We ran r2SCAN+rVV10 on the ligand transfer F* + Al(CH3)3 → CH3* + AlF(CH3)2, which hands CH3 to a top Hf atom (originally bonded to 5 F and 1 O) on amorphous HfO2 (6.7 F nm⁻²) (surface area of 1.19 nm² per cell) (remark: not checked against measurements; one patch of a glass that a learned potential made; the surface is metastable, as it has a lower form) and found that its E(most strongly bound state found) − E(separated reactants) is -2.22 eV and its ΔE (most strongly bound state found → separated products) is 2.39 eV.
When the ligand transfer F* + SiHCl(CH3)2 → Cl* + SiHF(CH3)2, which hands Cl to a top Al atom (originally bonded to 5 F) on amorphous AlF3 (1.39 nm² cell) is calculated with ωB97M-V//r2SCAN+rVV10 (remark: not checked against measurements; one site of one small amorphous model), the E(most strongly bound state found) − E(separated reactants) is -1.56 eV and the ΔE (most strongly bound state found → separated products) is 1.48 eV.
When the ligand transfer F* + SiCl2(CH3)2 → Cl* + SiFCl(CH3)2, which hands Cl to a top Zn atom (originally bonded to 5 F) on ZnF2(110) (surface area of 1.65 nm² per cell) is calculated with RPBE//r2SCAN+rVV10 (remark: not checked against measurements), the E(most strongly bound state found) − E(separated reactants) is -0.46 eV and the ΔE (most strongly bound state found → separated products) is -0.03 eV.
When the ligand transfer F* + SiCl2(CH3)2 → Cl* + SiFCl(CH3)2, which hands Cl to a top Ga atom (originally bonded to 3 F and 2 O) on fluorinated β-Ga2O3(010), with 11.6 F per nm² (1.37 nm² cell) is calculated with r2SCAN+rVV10 (remark: not checked against measurements; the surface is metastable, as it has a lower form), the E(most strongly bound state found) − E(separated reactants) is -1.96 eV.
When the ligand transfer F* + BF2Cl → Cl* + BF3, which hands Cl to a top La atom (originally bonded to 9 F) on LaF3(0001) (1.33 nm² cell) is calculated with rev-vdW-DF2//r2SCAN+rVV10 (remark: not checked against measurements), the E(most strongly bound state found) − E(separated reactants) is -1.77 eV and the ΔE (most strongly bound state found → separated products) is 1.07 eV.